When the aqueous oxidation of the Ge-Ge bond of Ge(GeH3)(OH)F-GeH3 (a cluster model of germanium) by H2O2 (3 further explicit waters, etchant at 1 mol/L, multistep oxidation) is calculated with r2SCAN-D4/SMD//B3LYP-D4 (remark: this method missed its lab check), the Gibbs free energy of the reactant complex relative to the separated reactants at 25 °C is 13.2 kJ mol⁻¹, the Gibbs free energy of the first transition state (Ge-O bond formation and 2 H transfers) relative to the separated reactants at 25 °C is 45.2 kJ mol⁻¹, the ΔG(INT) vs. separated reactants (adduct, 25 °C) is 47.5 kJ mol⁻¹, the free energy of the second transition state (formation of the Ge-O bond with cleavage of the Ge-Ge and O-O bonds) with respect to the isolated reactants at 25 °C is 69.6 kJ mol⁻¹ and the Gibbs free energy change from the separated reactants to the product complex at 25 °C is -359.2 kJ mol⁻¹. We ran PBE0-D3(BJ)/SMD//B3LYP-D4 on the aqueous oxidation of the Si-Si bond of Si(OH)3-SiH2BH3⁻ (a cluster model of boron-doped silicon) by peracetic acid (3 more waters included explicitly, 1 mol dm⁻³ etchant, oxidation proceeds stepwise) (remark: this method missed its lab check) and found that its Gibbs free energy of the reactant complex relative to the separated reactants at 25 °C is 11.3 kJ mol⁻¹, its Gibbs energy of activation Δ‡G for TS1 measured from the isolated reactants (formation of the Si-O bond, 25 °C) is 86.4 kJ mol⁻¹, its ΔG of the first intermediate (adduct) vs. separated reactants at 25 °C is 77.0 kJ mol⁻¹, its relative free energy at 25 °C of the adduct formed as the second intermediate, with the sum of the isolated reactants set to zero is 57.8 kJ mol⁻¹, its Gibbs energy of the third transition state relative to the separated reactants (Si-O forms, Si-Si breaks, O-O breaks and 2 H transfers, 25 °C) is 68.4 kJ/mol and its Gibbs free energy change from the separated reactants to the product complex at 25 °C is -520.2 kJ mol⁻¹. We ran r2SCAN-D4/SMD//B3LYP-D4 on Si(GeH$_{3}$)$_{2}$(OH)-GeH$_{3}$ + NH$_{4}$⁺/F⁻ (aqueous Si–Ge cleavage, SiGe cluster model) (with 3 extra water molecules treated explicitly, 1 mol L⁻¹ preassembled etchant, via an associative pathway) (remark: this method missed its lab check) and found that its Gibbs free energy of the reactant complex relative to the separated reactants at 25 °C is 13.1 kJ mol⁻¹, its ΔG of the first intermediate (adduct) vs. separated reactants at 25 °C is 30.9 kJ mol⁻¹, its ΔG$_{TS2}$ relative to the free reactants (Si-Ge breaking, T = 25 °C) is 47.8 kJ mol⁻¹, its relative free energy of the bond-cleaved second intermediate bearing a new group on its center (25 °C, sum of isolated reactants set to zero) is 36.2 kJ mol⁻¹, its TS3 free energy referenced to the free reactants (H transfer, 25 °C) is 29.0 kJ mol⁻¹ and its Gibbs free energy change from the separated reactants to the product complex at 25 °C is -48.6 kJ mol⁻¹. We ran LC-ωPBE-D3(BJ)/SMD//B3LYP-D4 on the wet-etch step in which HF in water breaks the In-As bond of the InAs cluster model In(OH)$_{2}$(H$_{2}$O)-AsH$_{2}$ (microsolvated by 4 extra waters, 1 mol/L etchant, metal binds the entering ligand first) (remark: this method missed its lab check; includes the metal's uptake of water; the metal may hold too few waters) and found that its Gibbs free energy of the reactant complex relative to the separated reactants at 25 °C is -22.4 kJ mol⁻¹, its free energy of intermediate 1 (bond not yet cleaved, new ligand other than water bound to the metal) at 25 °C with respect to the separated reactants is 4.4 kJ mol⁻¹, its ΔG(TS2, 3 H transfers) vs. separated reactants at 25 °C is 49.7 kJ mol⁻¹, its Gibbs free energy of the second intermediate (bond intact, new non-water ligand on the metal) relative to the separated reactants at 25 °C is -1.1 kJ mol⁻¹, its ΔG(TS3, In–As cleavage) vs. separated reactants at 25 °C is 12.1 kJ mol⁻¹ and its Gibbs free energy change from the separated reactants to the product complex at 25 °C is 4.3 kJ mol⁻¹. When Si–Si hydrolysis of SiHF$_{2}$-SiH$_{3}$ (silicon cluster model, aqueous, H$_{3}$PO$_{4}$-assisted) (associative attack at 1 molar etchant, with 3 more water molecules included explicitly) is calculated with r2SCAN-D4/SMD//B3LYP-D4 (remark: this method missed its lab check), the Gibbs free energy of the reactant complex relative to the separated reactants at 25 °C is 14.3 kJ mol⁻¹, the free energy of TS1 (Si–O formation with H transfer) relative to the isolated reactants at 25 °C is 35.9 kJ mol⁻¹, the ΔG(INT) vs. separated reactants (adduct, 25 °C) is 24.7 kJ mol⁻¹, the Gibbs free energy of TS2 (Si–Si cleavage and H transfer) relative to the separated reactants at 25 °C is 88.9 kJ mol⁻¹ and the Gibbs free energy change from the separated reactants to the product complex at 25 °C is -100.5 kJ mol⁻¹. When acidic Si–O hydrolysis (cluster: Si(OH)$_{2}$F-OSi(OH)$_{3}$, model for: SiO$_{2}$, etchant: aq. H$_{3}$O⁺) (1 additional explicit water molecule(s), etchant 1 mol/L, associative pathway) is calculated with r2SCAN-D4/SMD//B3LYP-D4 (remark: this method missed its lab check; with so few waters the separated reactants lie too high, so the etchant seems too reactive), the Gibbs free energy of the reactant complex relative to the separated reactants at 25 °C is 26.9 kJ mol⁻¹, the Gibbs energy of activation Δ‡G for TS1 measured from the isolated reactants (formation of the Si-O bond, 25 °C) is 62.4 kJ mol⁻¹, the ΔG of the first intermediate (adduct) vs. separated reactants at 25 °C is 61.0 kJ mol⁻¹, the Gibbs energy ΔG of transition state 2 (transfer of hydrogen) relative to the infinitely separated reactants at 25 °C is 86.8 kJ mol⁻¹, the relative free energy at 25 °C of the adduct formed as the second intermediate, with the sum of the isolated reactants set to zero is 89.2 kJ mol⁻¹ and the TS3 free energy referenced to the free reactants (H transfer, 25 °C) is 88.1 kJ mol⁻¹. When the aqueous hydrolysis of the germanium model compound GeH$_{2}$(GeH$_{3}$)-GeH$_{3}$ at the Ge-Ge bond (model with 6 extra explicit waters, reacting directly in pure water without forming an adduct) is calculated with ωB97M-V/C-PCM//B3LYP-D4 (remark: this method missed its lab check), the Gibbs free energy of the reactant complex relative to the separated reactants at 25 °C is 36.5 kJ mol⁻¹, the Gibbs free energy change from the separated reactants to the bond-cleaved intermediate bearing a new group on the central atom at 25 °C is 175.6 kJ mol⁻¹ and the Gibbs free energy change from the separated reactants to the product complex at 25 °C is 53.2 kJ mol⁻¹. When the aqueous cleavage of the Si-O bond of SiF3-OAl(OH)2(H2O) (a cluster model of a silicate of Al) by HF2⁻ (3 further explicit waters, etchant at 1 mol/L, associative path) is calculated with LC-ωPBE-D3(BJ)/SMD//B3LYP-D4 (remark: this method missed its lab check; includes the metal's uptake of water; the metal may hold too few waters; forms with a further bridge, which can be much lower, were left out), the Gibbs free energy of the reactant complex relative to the separated reactants at 25 °C is -12.3 kJ mol⁻¹, the Gibbs energy of activation Δ‡G for TS1 measured from the isolated reactants (formation of the Si-F bond, 25 °C) is 2.2 kJ mol⁻¹, the ΔG of the first intermediate (adduct) vs. separated reactants at 25 °C is -27.1 kJ mol⁻¹, the relative free energy at 25 °C of the adduct formed as the second intermediate, with the sum of the isolated reactants set to zero is -20.9 kJ mol⁻¹, the Gibbs energy ΔG at 25 °C of the third TS referenced to the separated reactants (Si–F bond formation accompanied by 2 hydrogen transfers) is 3.9 kJ mol⁻¹ and the ΔG(INT3, adduct) vs. separated reactants at 25 °C is -49.0 kJ mol⁻¹. We ran r2SCAN-D4/SMD//B3LYP-D4 on the aqueous cleavage of the Si-Ge bond of Si(OH)2-Ge on an edge of a ten-atom cage cut from silicon and capped with H, as on a (100) face, with Si elsewhere (a cluster model of SiGe) by F⁻ (associative attack at 1 molar etchant, with 3 more water molecules included explicitly) (remark: this method missed its lab check) and found that its Gibbs free energy of the reactant complex relative to the separated reactants at 25 °C is 2.3 kJ mol⁻¹, its Gibbs energy of activation Δ‡G for TS1 measured from the isolated reactants (formation of the Si-F bond, 25 °C) is 29.1 kJ mol⁻¹, its ΔG of the first intermediate (adduct) vs. separated reactants at 25 °C is 6.5 kJ mol⁻¹, its ΔG$_{TS2}$ relative to the free reactants (Si-Ge breaking, T = 25 °C) is 8.2 kJ mol⁻¹, its relative free energy of the bond-cleaved second intermediate bearing a new group on its center (25 °C, sum of isolated reactants set to zero) is -15.7 kJ mol⁻¹ and its TS3 free energy referenced to the free reactants (H transfer, 25 °C) is -7.3 kJ mol⁻¹. When the hydrolysis of the Ge-H bond of GeH(SiH$_{3}$)$_{2}$-H (a cluster model of SiGe) by water assisted by NH$_{3}$ in aqueous solution (3 additional explicit water molecules, 1 M etchant, direct pathway without adduct formation) is calculated with ωB97M-V/C-PCM//B3LYP-D4 (remark: this method missed its lab check), the Gibbs free energy of the reactant complex relative to the separated reactants at 25 °C is 36.2 kJ mol⁻¹, the relative Gibbs free energy of the TS for Ge–O formation, Ge–H cleavage and H transfer at 25 °C (separated reactants = 0) is 150.6 kJ mol⁻¹ and the Gibbs free energy change from the separated reactants to the product complex at 25 °C is 35.5 kJ mol⁻¹. When aqueous-phase scission of the indium–arsenic bond in In(OH)$_{2}$(H$_{2}$O)-AsH$_{2}$ (a molecular model for InAs) by the OH⁻ ion (6 extra explicit H2O, [etchant] = 1 M, hydrolysis pathway) is calculated with ωB97M-V/SMD//B3LYP-D4 (remark: this method missed its lab check; includes the metal's uptake of water; the metal may hold too few waters), the Gibbs free energy of the reactant complex relative to the separated reactants at 25 °C is -45.8 kJ mol⁻¹, the free energy of TS1 with respect to the isolated reactants, In-As rupture, 25 °C is 54.1 kJ mol⁻¹, the ΔG(INT) vs. separated reactants, bond cleaved and no new non-water ligand on the metal, 25 °C is 45.2 kJ mol⁻¹, the Gibbs energy ΔG of transition state 2 (transfer of hydrogen) relative to the infinitely separated reactants at 25 °C is 57.4 kJ mol⁻¹ and the Gibbs free energy change from the separated reactants to the product complex at 25 °C is -0.2 kJ mol⁻¹. We ran DLPNO-CCSD(T)/CBS//B3LYP-D4 plus ωB97M-V/SMD solvation on Si–Si bond oxidation in SiH$_{2}$(SiH$_{3}$)-SiH$_{3}$ (Si cluster model) by aqueous HO$_{2}$⁻ (4 more waters included explicitly, 1 mol dm⁻³ etchant, oxidation proceeds stepwise) (remark: this method missed its lab check) and found that its Gibbs free energy of the reactant complex relative to the separated reactants at 25 °C is 17.8 kJ mol⁻¹, its Gibbs energy of activation Δ‡G for TS1 measured from the isolated reactants (formation of the Si-O bond, 25 °C) is 37.0 kJ mol⁻¹, its G(intermediate) − G(separated reactants) with the bond still intact at 25 °C is 21.9 kJ mol⁻¹, its Gibbs free energy change from the separate reactants to transition state 2 (Si–O bond formation, Si–Si and O–O bond rupture, H transfer) at 25 °C is 43.7 kJ mol⁻¹ and its Gibbs free energy change from the separated reactants to the product complex at 25 °C is -499.5 kJ mol⁻¹. When rupture of the Si-O bond between SiF$_{3}$ and OAl(OH)$_{3}$ in the monoanionic Al silicate cluster by the HF$_{2}$⁻ anion in water (associative attack at 1 molar etchant, with 3 more water molecules included explicitly) is calculated with ωB97M-V/C-PCM//B3LYP-D4 (remark: this method missed its lab check; continuum solvation is poor at so high a charge; includes the metal's uptake of water; the metal may hold too few waters; forms with a further bridge, which can be much lower, were left out), the Gibbs free energy of the reactant complex relative to the separated reactants at 25 °C is 26.3 kJ mol⁻¹, the Gibbs energy of activation Δ‡G for TS1 measured from the isolated reactants (formation of the Si-F bond, 25 °C) is 36.5 kJ mol⁻¹, the ΔG of the first intermediate (adduct) vs. separated reactants at 25 °C is -4.3 kJ mol⁻¹, the ΔG(TS2, Si–O formation + H transfer) vs. separated reactants at 25 °C is 22.9 kJ mol⁻¹, the relative free energy at 25 °C of the adduct formed as the second intermediate, with the sum of the isolated reactants set to zero is -4.6 kJ mol⁻¹ and the TS3 free energy referenced to the free reactants (H transfer, 25 °C) is 6.3 kJ mol⁻¹. We ran r2SCAN-D4/SMD//B3LYP-D4 on the wet-etch step in which H$_{3}$PO$_{4}$ in water breaks the In-O bond of the In$_{2}$O$_{3}$ cluster model InCl$_{2}$(H$_{2}$O)-OIn(OH)$_{2}$(H$_{2}$O) (microsolvated by 3 extra waters, 1 mol/L etchant, metal binds the entering ligand first) (remark: this method missed its lab check; includes the metal's uptake of water; the metal may hold too few waters; forms with a further bridge, which can be much lower, were left out) and found that its Gibbs free energy of the reactant complex relative to the separated reactants at 25 °C is -64.6 kJ mol⁻¹, its intermediate free energy referenced to the free reactants (bond not yet broken, entering group other than water bonded to the metal, 25 °C) is -108.2 kJ mol⁻¹, its G$_{rel}$ of transition state 2 (H transfer and In–O bond rupture, 25 °C, zero at the isolated reactants) is -76.8 kJ mol⁻¹ and its Gibbs free energy change from the separated reactants to the product complex at 25 °C is -90.0 kJ mol⁻¹. When hydrolytic Si–H scission in Si(OH)$_{3}$-H by H$_{3}$O⁺ under acidic aqueous conditions (associative attack at 1 molar etchant, with 3 more water molecules included explicitly) is calculated with DLPNO-CCSD(T)/CBS//B3LYP-D4 plus ωB97M-V/SMD solvation (remark: this method missed its lab check; probably too high, as the hydronium must stay beside the bond), the Gibbs free energy of the reactant complex relative to the separated reactants at 25 °C is 30.9 kJ mol⁻¹, the ΔG of the first intermediate (adduct) vs. separated reactants at 25 °C is 65.3 kJ mol⁻¹, the relative free energy at 25 °C of the adduct formed as the second intermediate, with the sum of the isolated reactants set to zero is 69.9 kJ mol⁻¹ and the Gibbs energy of the third transition state relative to the separated reactants (Si-H breaks and 2 H transfers, 25 °C) is 127.7 kJ/mol. When the aqueous cleavage of the Si-H bond of Si-H at a corner of a ten-atom cage cut from silicon and capped with H, as on a (111) face (a cluster model of silicon) by water (helped by H3PO4) (associative attack at 1 molar etchant, with 3 more water molecules included explicitly) is calculated with ωB97M-V/SMD//B3LYP-D4 (remark: this method missed its lab check), the Gibbs free energy of the reactant complex relative to the separated reactants at 25 °C is 24.1 kJ mol⁻¹, the ΔG(INT) vs. separated reactants (adduct, 25 °C) is 154.3 kJ mol⁻¹, the Gibbs free energy of TS2 (Si–H cleavage and 2 H transfers) relative to the separated reactants at 25 °C is 161.7 kJ mol⁻¹ and the Gibbs free energy change from the separated reactants to the product complex at 25 °C is -15.8 kJ mol⁻¹. When Si-C bond breaking by HF in the water-solvated Si(OH)$_{3}$-CH$_{3}$ cluster model of a low-permittivity organosilicate (associative attack at 1 molar etchant, with 4 more water molecules included explicitly) is calculated with ωB97M-V/C-PCM//B3LYP-D4 (remark: this method missed its lab check), the Gibbs free energy of the reactant complex relative to the separated reactants at 25 °C is 24.3 kJ mol⁻¹, the Gibbs free energy of the first transition state (Si-F bond formation and 2 H transfers) relative to the separated reactants at 25 °C is 77.4 kJ mol⁻¹, the ΔG(INT) vs. separated reactants (adduct, 25 °C) is 27.9 kJ mol⁻¹, the G$_{rel}$ of TS2 (Si–C scission + 4 H transfers, 25 °C, zero at isolated reactants) is 172.3 kJ mol⁻¹ and the Gibbs free energy change from the separated reactants to the product complex at 25 °C is -91.2 kJ mol⁻¹. When the oxidative reaction of CH3C(O)OOH with the Si–Si linkage of the silicon model cluster Si(OH)$_{3}$–SiH$_{2}$F in aqueous medium (3 more waters included explicitly, 1 mol dm⁻³ etchant, oxidation proceeds stepwise) is calculated with ωB97M-V/SMD//B3LYP-D4 (remark: this method missed its lab check), the Gibbs free energy of the reactant complex relative to the separated reactants at 25 °C is 15.3 kJ mol⁻¹, the G(intermediate) − G(separated reactants) with the bond still intact at 25 °C is 30.3 kJ mol⁻¹, the free energy of the second transition state (formation of the Si-O bond with cleavage of the Si-Si and O-O bonds) with respect to the isolated reactants at 25 °C is 58.8 kJ mol⁻¹ and the Gibbs free energy change from the separated reactants to the product complex at 25 °C is -570.2 kJ mol⁻¹. When the aqueous cleavage of the Ta-N bond of TaO(OH)2-NHTaO(OH)2 (a cluster model of the oxidised surface of a nitride of Ta) by HCl (3 further explicit waters, etchant at 1 mol/L, its parts already together, a path on which the metal first binds the new group) is calculated with ωB97M-V/C-PCM//B3LYP-D4 (remark: this method missed its lab check; includes the metal's uptake of water; the metal may hold too few waters; forms with a further bridge, which can be much lower, were left out), the Gibbs free energy of the reactant complex relative to the separated reactants at 25 °C is -149.5 kJ mol⁻¹, the Gibbs energy of activation Δ‡G for TS1 measured from the isolated reactants (formation of the Ta-Cl bond, 25 °C) is -151.3 kJ mol⁻¹, the intermediate free energy referenced to the free reactants (bond not yet broken, entering group other than water bonded to the metal, 25 °C) is -181.1 kJ mol⁻¹, the G$_{rel}$ of transition state 2 (H transfer and Ta–N bond rupture, 25 °C, zero at the isolated reactants) is -123.9 kJ mol⁻¹ and the Gibbs free energy change from the separated reactants to the product complex at 25 °C is -227.5 kJ mol⁻¹. When the aqueous cleavage of the In-N bond of InCl2(H2O)-NHIn(OH)2(H2O) (a cluster model of InN) by acid hydrolysis with H3O⁺ (3 further explicit waters, etchant at 1 mol/L, hydrolysis) is calculated with PBE0-D3(BJ)/SMD//B3LYP-D4 (remark: this method missed its lab check; includes the metal's uptake of water; the metal may hold too few waters; forms with a further bridge, which can be much lower, were left out), the Gibbs free energy of the reactant complex relative to the separated reactants at 25 °C is -37.7 kJ mol⁻¹, the ΔG(TS) relative to separated reactants (In–N bond breaking, H transfer, 25 °C) is 27.8 kJ mol⁻¹ and the Gibbs free energy change from the separated reactants to the product complex at 25 °C is -53.1 kJ mol⁻¹. We ran r2SCAN-D4/SMD//B3LYP-D4 on Si(OH)$_{3}$–OSi(OH)$_{3}$ + H2O (aqueous Si–O cleavage, SiO$_{2}$ cluster model) (associative route in pure H₂O, 6 explicit waters in addition to the reactants) (remark: this method missed its lab check) and found that its Gibbs free energy of the reactant complex relative to the separated reactants at 25 °C is -21.0 kJ mol⁻¹, its ΔG of the first intermediate (adduct) vs. separated reactants at 25 °C is 32.0 kJ mol⁻¹, its relative free energy at 25 °C of the adduct formed as the second intermediate, with the sum of the isolated reactants set to zero is 50.8 kJ mol⁻¹, its ΔG(INT3, adduct) vs. separated reactants at 25 °C is 51.0 kJ mol⁻¹ and its Gibbs free energy change from the separated reactants to the product complex at 25 °C is -0.5 kJ mol⁻¹. When the aqueous cleavage of the Ge-N bond of GeF3-NHGe(OH)3 (a cluster model of the oxidised surface of a nitride of Ge) by H3PO4 (3 further explicit waters, etchant at 1 mol/L, associative path) is calculated with LC-ωPBE-D3(BJ)/SMD//B3LYP-D4 (remark: this method missed its lab check), the Gibbs free energy of the reactant complex relative to the separated reactants at 25 °C is 22.0 kJ mol⁻¹, the ΔG of the first intermediate (adduct) vs. separated reactants at 25 °C is -33.0 kJ mol⁻¹, the Gibbs energy ΔG of transition state 2 (transfer of hydrogen) relative to the infinitely separated reactants at 25 °C is -8.0 kJ mol⁻¹, the relative free energy at 25 °C of the adduct formed as the second intermediate, with the sum of the isolated reactants set to zero is -15.0 kJ mol⁻¹, the ΔG(INT3, adduct) vs. separated reactants at 25 °C is -69.3 kJ mol⁻¹ and the Gibbs free energy of the fourth transition state (H transfer) relative to the separated reactants at 25 °C is -69.0 kJ mol⁻¹. We ran PBE0-D3(BJ)/SMD//B3LYP-D4 on the Si–N bond-breaking reaction between OH⁻ and a cluster mimicking silicon nitride (Si(OH)$_{3}$-NHSiH$_{3}$) under aqueous conditions (no further explicit waters, etchant at 1 mol/L, associative path) (remark: this method missed its lab check; with so few waters the separated reactants lie too high, so the etchant seems too reactive) and found that its Gibbs free energy of the reactant complex relative to the separated reactants at 25 °C is -54.8 kJ mol⁻¹, its Gibbs energy of activation Δ‡G for TS1 measured from the isolated reactants (formation of the Si-O bond, 25 °C) is 6.3 kJ mol⁻¹, its ΔG(INT) vs. separated reactants (adduct, 25 °C) is -33.4 kJ mol⁻¹, its G$_{rel}$ of transition state 2 (H transfer and Si–N bond rupture, 25 °C, zero at the isolated reactants) is 16.8 kJ mol⁻¹ and its Gibbs free energy change from the separated reactants to the product complex at 25 °C is -62.3 kJ mol⁻¹. We ran ωB97M-V/C-PCM//B3LYP-D4 on the oxidative attack of Br$_{2}$ on the Cd–S bond of the Cd(OH)(H$_{2}$O)$_{2}$–SH cluster model of CdS in water (3 more waters included explicitly, 1 mol dm⁻³ etchant, oxidation proceeds stepwise) (remark: this method missed its lab check; includes the metal's uptake of water; the metal may hold too few waters) and found that its Gibbs free energy of the reactant complex relative to the separated reactants at 25 °C is -6.3 kJ mol⁻¹, its G$_{rel}$(INT1), separated-reactant reference, intact bond and no new group other than water on the metal, 25 °C is -50.1 kJ mol⁻¹, its free energy of the second transition state (Br–Br bond breaking, 2 hydrogen transfers) with respect to the isolated reactants at 25 °C is -42.6 kJ mol⁻¹, its ΔG of INT2 relative to the separated reactants (bond intact, oxidant cleaved, no new non-water ligand on the metal, 25 °C) is -174.1 kJ mol⁻¹, its Gibbs free energy of TS3 (Cd-Br bond formation) relative to the separated reactants at 25 °C is -160.9 kJ mol⁻¹ and its Gibbs energy of the third intermediate relative to the separated reactants (with the bond whole and a new group other than water on the metal after the oxidant has split, 25 °C) is -187.3 kJ/mol.